1. bare Cu(111), C atom (bonded to 3 H and C; one of 3 alike) of intact adsorbed (3-aminopropyl)triethoxysilane, coverage 0.67 per nm²: PBEsol ΔSCF on r2SCAN+rVV10 geometries (remark: not checked against measurements) core-level C 1s binding-energy shift (relative to C bonded to 3 H and C in gaseous APTES, after adding the adsorbate-free surface's work function) -0.84 eV